GaN (gallium mononitride), substitutional manganese impurity at the gallium site adjacent to a substitutional germanium impurity at the gallium site (Mn_Ga–Ge_Ga), charge 0, spin 5/2, about C1 symmetry, nucleus: Ga with 4 N at 1.91 to 1.96 Å, 3.18 Å from the atom with the most spin, the lower in isotropic coupling's size of 2 such | PBEsol on HSE06 geometries | C_Q(⁶⁹Ga): -8.56 MHz | N↑ − N↓ in the atom's Voronoi cell: 0.010 electrons
SiO2(101) (α-cristobalite, 4.9 single silanols/nm²), band of the Si-O stretch of OH bonded to Si (mixed with the bend of OH bonded to Si; motion of the slab's own bonds; the 2nd highest in wavenumber of 3 such; one mode per cell) at the reacting site after the step O-HfBr3* + H → O-HfBr2* + HBr (earlier: HfBr4 binds at O-H and loses Br as HBr), 1.6 nm² cell | rev-vdW-DF2 (remark: not checked against measurements; the product may have lower forms) | absolute IR intensity A per cell (E-field perpendicular to the surface): 66 km/mol
a single Mo adatom at a B step (with a triangular microfacet) of Pd(111) | transition-state theory on RPBE with PBEsol's prefactor (remark: the same calculation in r2SCAN+rVV10 missed its lab check on barriers; the adatom is metastable, as it's lower once it enters or rearranges the surface; functionals disagree on its spin; the slab's magnetism may be an artefact; the prefactor is assumed, and may be tenfold off; only a scale, as the barrier is under 3 kT) | exchange rate per path for step descent at 250 °C: 4.5e+11 s⁻¹ | exchange rate per path for step descent at 400 °C: 7.5e+11 s⁻¹
gas-phase silylation Ta((CH3)3CN)(N(CH3)2)3 + SiH2Cl2 → Ta((CH3)3CN)(N(CH3)2)2(SiHCl2) + HN(CH3)2 | ωB97X-D3(BJ) | ΔS_rxn at 298 K and 1 bar: 22.1 J/(mol K) | zero-point vibrational energy contribution to the heat of reaction: 8.4 kJ mol⁻¹
IrCl3 + HN(CH3)2 → Ir(N(CH3)2)Cl2 + HCl (protonolysis, gas phase) | transition-state theory with Eckart tunneling on CCSD(T)//ωB97X-D3(BJ) (remark: the same calculation in ωB97M-V missed its lab check on rates; needs a change of spin, so may be far slower; overstated, as the saddle lies below the reactants; the pair may be trapped as a complex; strong spin-orbit coupling is left out; its basis overbinds saddles with such heavy atoms, so the barrier is probably too low) | log10 k_HPL (triplet pathway, T = 100 °C, k in cm³/molecule/s): -11.0 | log10 k_HPL (triplet pathway, T = 200 °C, k in cm³/molecule/s): -11.8 | log10 k_HPL (triplet pathway, T = 300 °C, k in cm³/molecule/s): -12.2 | log10 k_HPL (triplet pathway, T = 400 °C, k in cm³/molecule/s): -12.4
gas-phase abstraction pathway from NiCl2 + GeH3 to NiCl + GeH3Cl | transition-state theory with Eckart tunneling on r2SCAN-D4//ωB97X-D3(BJ) (remark: not checked against measurements; in ωB97M-V at 300 °C it's limited by collisions, so only an upper bound; overstated, as the saddle lies below the reactants) | decadic logarithm of the reaction rate constant in cm³ per molecule per second at 100 °C in the high-pressure limit: -10.1 | decadic logarithm of the reaction rate constant in cm³ per molecule per second at 200 °C in the high-pressure limit: -10.0 | decadic logarithm of the reaction rate constant in cm³ per molecule per second at 300 °C in the high-pressure limit: -9.9 | decadic logarithm of the reaction rate constant in cm³ per molecule per second at 400 °C in the high-pressure limit: -9.8
monoclinic ZrO2 (P21/c), Si on Zr's site next to Ta on Zr's site, charge 0, spin 1/2, about C1 symmetry, nucleus: Zr with 7 O at 2.04 to 2.28 Å, 3.47 Å from the atom with the most spin | DD-PBE0 on HSE06 geometries (remark: this charge is never the stable one) | N↑ − N↓ in the atom's Voronoi cell: 0.012 electrons
excess Ag atom dissolved in methylated organosilicate (SiCOH), one –CH3 per Si, charge +2, mean over cells' lowest sites | r2SCAN (remark: this method missed its lab check; the glass is a bond-switching model) | nearest-neighbour distance from Ag: 2.21 Å
AlH(CH3)2* → AlH(CH3)* + CH3* over Al3Sc(111) terminated by Al and Sc, acac precoverage 2.5 nm⁻², 2.03 nm² cell, acac: acetylacetonate | r2SCAN+rVV10//rev-vdW-DF2 (remark: the same calculation in rev-vdW-DF2 missed its lab check on clean surfaces' barriers; the clean surface's cell may differ in width) | difference in gas-referenced transition-state energy between the covered and clean surfaces (covered − clean): 0.40 eV
gaseous BClBr2, name: dibromochloroborane | G0W0@ωB97X-D3(BJ)//ωB97X-D3(BJ) | binding energy of occupied level 7, counted from the highest, with levels of like energy grouped: 17.4 eV
gas-phase reaction HfCp2Cl2 + cyclo[CH2SiH2CH2SiH2] → Hf(CH2SiH2CH2SiH2(cyclo[CHCHCHCHCH]))CpCl2, second reactant: a molecular model of a carbosilane ring of two Si; surface modeled: a low-k organosilicate | transition-state theory with Eckart tunneling on PW6B95-D3(BJ)//ωB97X-D3(BJ) (remark: not checked against measurements; another of the model's groups binds in the highest saddle, which may lie too low) | decadic logarithm of the reaction rate constant in cm³ per molecule per second at 100 °C in the high-pressure limit: -43.1 | decadic logarithm of the reaction rate constant in cm³ per molecule per second at 200 °C in the high-pressure limit: -37.4 | decadic logarithm of the reaction rate constant in cm³ per molecule per second at 300 °C in the high-pressure limit: -33.6 | decadic logarithm of the reaction rate constant in cm³ per molecule per second at 400 °C in the high-pressure limit: -30.9
HfO2/SiO2 on a (110)-oriented silicon substrate, Hf atom (bonded to 5 O at 2.00 to 2.18 Å and 1 H at 2.04 Å; bonded to the added H; 4.0 Å into the amorphous HfO2 from the SiO2/HfO2 interface nearest the channel's lower face) at interstitial H (charge -1; 3.7 Å into the amorphous HfO2 from the SiO2/HfO2 interface nearest the channel's lower face) in a stack | PBEsol ΔSCF on HSE06 geometries (remark: atoms' shifts narrowly missed their lab check; one small model of the interface; includes a wider rearrangement of the stack; without the defect, a final state kept from drawing electrons into an empty level; a final state kept from drawing electrons into an empty level; the frozen core made Hf's shifts 21% too large in test molecules) | Hf 4f CLS vs. the same atom with the defect absent: 0.11 eV | initial-state part of the defect-induced Hf 4f BE shift (same atom, with vs. without the defect): 0.27 eV | contribution of final-state screening to the hafnium 4f XPS shift compared with the same atom without the defect: -0.16 eV
SiH2CH3 adsorbed on Si-terminated NiSi2(111) precovered with 15.6 Ni per nm², 1.15 nm² cell | RPBE//rev-vdW-DF2 (remark: the same calculation in rev-vdW-DF2 missed its lab check on clean surfaces) | formation energy relative to CH4(g), SiH4(g) and H2(g): -0.58 eV | ΔE_ads relative to the clean surface (positive = weaker adsorption): -0.65 eV
fluorinated wurtzite ZnO(10-10) (F coverage 11.9 nm⁻²), Al atom (in AlCl2; bonded to 2 Cl, and to F and O of the surface) of reacted AlCl3 (split into AlCl2 (on F and O) and Cl (on Zn)), coverage 0.75 per nm² | r2SCAN+rVV10 (remark: the surface is metastable, as it has a lower form; other products may be lower) | length of the shortest aluminum–chlorine bond: 2.08 Å | largest bonded Al–Cl distance: 2.16 Å | bond length between adsorbate Al and surface F: 1.75 Å | bond length between adsorbate Al and surface O: 1.78 Å | height h above the top non-H atom of the adsorbate-free slab: 0.1 Å
hexagonal lanthanum sesquioxide (P-3m1), substitutional copper impurity at the lanthanum site (Cu_La), charge +2, spin 1, about C1 symmetry, nucleus: La with 7 O at 2.33 to 2.77 Å, 2.75 Å from the atom with the most spin | PBEsol on HSE06 geometries (remark: a lower, rearranged state exists) | N↑ − N↓ in the atom's Voronoi cell: -0.010 electrons
Nb4N3 (I4/mmm), V migration by the vacancy mechanism, on Nb's site, paired with a vacancy of Nb | optB86b-vdW on r2SCAN geometries | magnetic moment of the vanadium atom in the minimum-energy configuration: 0.38 Bohr magnetons
alpha-Al2O3 (R-3c), Hf on Al's site next to Zn on Al's site, charge +1, spin 1/2, about C1 symmetry, nucleus: O with 3 Al at 1.88 to 1.99 Å and 1 Zn at 1.95 Å, with the most spin | PBEsol on HSE06 geometries (remark: HSE06, which gave the structure, may spread the hole too far) | ¹⁷O isotropic hyperfine coupling constant: -15.1 MHz | ¹⁷O anisotropic hfi parameter (A∥ − a)/2: -40.2 MHz | oxygen-17 quadrupole coupling constant (QCC): -5.43 MHz | N↑ − N↓ in the atom's Voronoi cell: 0.248 electrons
the aqueous oxidation of the Si-Si bond of Si(SiH3)F2-SiH3 (a cluster model of silicon) by H2O2, 2 further explicit waters, etchant at 1 mol/L, multistep oxidation | ωB97M-V/SMD//B3LYP-D4 (remark: this method missed its lab check) | electronic complexation energy (reactant complex minus separated reactants): -28.1 kJ mol⁻¹ | relative electronic energy of TS1 (Si–O formation and H transfer, separated reactants set to zero): -12.8 kJ mol⁻¹ | ΔE_elec of the intermediate (adduct) vs. separated reactants: -12.8 kJ mol⁻¹ | electronic energy of the second transition state relative to the separated reactants (Si-O forms, Si-Si breaks, O-O breaks and 2 H transfers): 18.8 kJ/mol | electronic energy of the product complex relative to the isolated reactants: -584.6 kJ mol⁻¹
Al-site-doped AlN (P63mc, [Ge]/([Ge]+[Al]) = 2.78%, N_Ge = 1.3×10²¹ cm⁻³), periodic array of neutral dopants, at the undoped r2SCAN lattice, no spin-orbit coupling | LAK on r2SCAN geometries (remark: not checked against measurements) | mean energy of the majority-spin Ge p level in the conduction band (above the valence band edge): 6.05 eV | bottom of the majority-spin Ge p level in the conduction band (above the valence band edge): 5.85 eV | top of the majority-spin Ge p level in the conduction band (above the valence band edge): 6.58 eV | filling of the majority-spin Ge p level in the conduction band: 0.0 % | share on Ge of the majority-spin Ge p level in the conduction band: 30 %
amorphous Ga2O3, O atom (neighbours Ga at 1.81 Å (which has 4 O), Ga at 1.86 Å (5 O), Ga at 2.08 Å (4 O); 2.18 Å from the defect) at an O vacancy (charge 0; the missing O was bonded to 3 Ga; nearest metals Ga at 1.4 Å, Ga at 1.7 Å, Ga at 2.3 Å, Ga at 3.0 Å and Ga at 3.6 Å) | r2SCAN with half a core hole (remark: such values missed their lab check; a learned potential made the glass) | oxygen K-edge absorption threshold shift ΔE relative to the same atom in the absence of the defect: -0.52 eV | O K-edge XANES centroid shift (same atom, with defect minus without): -0.09 eV
an O vacancy with added F near the interface of amorphous La2O3 on amorphous SiO2, 0.3 Å into the amorphous SiO2 from interface 1 | r2SCAN (remark: one site in one model; the glass itself may hold the carrier; includes a wider rearrangement of the stack; its depth differs with its charge; the same calculation in HSE06 missed its lab check) | +1/-1 trap level above the valence band edge of amorphous La2O3: 2.96 eV
amorphous InGaZnO4 (cooled at 3 K/ps), O atom (bonded to 1 In, 2 Ga and 1 Zn; 3.14 Å from the defect) at an O vacancy (charge +2; the missing O was bonded to 1 In and 1 Ga; nearest metals In at 2.3 Å, Zn at 2.9 Å, Ga at 3.1 Å, In at 3.2 Å and In at 3.3 Å) | r2SCAN (remark: not checked against measurements; a learned potential made the glass; includes a lasting rearrangement of the glass; without the cell's charged background, about 0.2 eV higher per unit of positive charge; with the core hole its sign may differ) | initial-state O 1s binding energy relative to the average for oxygen in the defect-free film: 0.68 eV | initial-state chemical shift of the O 1s XPS binding energy from the same atom's defect-free value: 0.04 eV
interstitial O near the interface of SiO2 on Si0.5Ge0.5(001) strained to Si, 1.7 Å into the Si0.5Ge0.5 from interface 1, bonded to 2 Si at charge 0, bonded to 3 Si at charge -2, Fermi level at the VBM of Si0.5Ge0.5, against O2 molecules | HSE06 (remark: one site in one model; not checked against measurements) | formation energy (q = 0): -4.34 eV
amorphous Ga-Zn oxide (Ga:Zn = 1:2), Zn atom (bonded to 4 O; 3.12 Å from the defect) at interstitial H (charge +1; as a hydroxyl; nearest metals Zn at 2.3 Å, Zn at 2.5 Å, Ga at 2.6 Å, Zn at 2.8 Å and Ga at 2.9 Å) | LAK on r2SCAN geometries (remark: such values missed their lab check; a learned potential made the glass; includes a lasting rearrangement of the glass) | QCC C_Q for Zn-67: 25.9 MHz